Calculations on LaCN₂Br (No. 11) with r²SCAN yield a static εr of 14.2.

With GGA-PBEsol, we obtain for NaBrF₂ (No. 194) (at 12 gigapascals) (remark: doubtful) a static εr of 4.7.

With r²SCAN, we obtain for BeCdZn2S4 (Cm) a static εr of 8.8.

With GGA-PBEsol, we obtain for ordered Al₁.₅In₀.₅S₃ (No. 8) ((001)-plane biaxial strain: +3%, cell clamped out of plane) a static εr of 7.1.

With r²SCAN, we obtain for lutetium oxide (Lu₂O₃) (No. 12) a static εr of 30.5. In the lab, Lu2O3 (Ia-3) shows a static permittivity of 12.9 (293 K, at 0.5 to 1.5 MHz).

Calculations on KAuSe2 (P4/mbm) (-1% biaxial strain in the (100) plane) with r²SCAN yield a static εr of 9.8.

With GGA-PBEsol, we obtain for ordered Zn₀.₇₅Cd₀.₂₅S₀.₂₅Se₀.₂₅Te₀.₅ (No. 8) (remark: doubtful) a static εr of 11.4.

With r²SCAN, we obtain for Na₃AuC₄N₄ (No. 161) a static εr of 6.0.

With r²SCAN+D3(BJ), we obtain for BeCdSSe (No. 26) a static εr of 8.9.

Calculations on Al4GeSiO10 (Amm2) with GGA-PBEsol yield a static εr of 11.4.

Calculations on KF2 (R-3m) with r²SCAN yield a static εr of 7.0.

Calculations on calcium zirconium fluoride (CaZrF₆) (No. 12) (at the lattice parameters of CaTiF₆) with GGA-PBEsol yield a static εr of 6.3.

With GGA-PBEsol, we obtain for lanthanum scandium indium oxide (LaScIn₂O₆) (No. 148) (+1.6% [112̄0] uniaxial strain) a static εr of 16.7.

Calculations on Li₂YSbTe₃Se (No. 6) with r²SCAN yield a static εr of 46.2.

With GGA-PBEsol, we obtain for Ca₂AlNO₂ (No. 36) a static εr of 8.8.

With r²SCAN, we obtain for barium cadmium fluoride (Ba₂CdF₆) (No. 164) (at the lattice parameters of Ba₂MgF₆) a static εr of 11.7.

Calculations on cadmium sulfide (CdS) (No. 136) (-1.2% [110] uniaxial strain) with r²SCAN+D4 yield a static εr of 8.4. In experiments on unstrained CdS (P63mc), the static permittivity is 9.02 (single crystal, 300 K, component for shear acoustic mode).

With r²SCAN+D3(BJ), we obtain for Al₄ZrSiO₁₀ (No. 38) a static εr of 19.9.

Calculations on ScAsS₃Se (No. 1) (at the lattice parameters of GaAsS₃Se) with r²SCAN yield a static εr of 10.2.

With GGA-PBEsol, we obtain for ordered Ga₀.₅Al₀.₅P (No. 25) a static εr of 11.5.

Calculations on magnesium antimonide (MgSb₂) (No. 33) with r²SCAN yield a static εr of 10.2.

Calculations on ZnCd₂C₃N₆ (No. 12) with r²SCAN yield a static εr of 13.2.

Calculations on NaAlSe2 (R3m) with GGA-PBEsol yield a static εr of 13.5.

Calculations on BaHfP₂O₈ (No. 164) with r²SCAN yield a static εr of 12.2.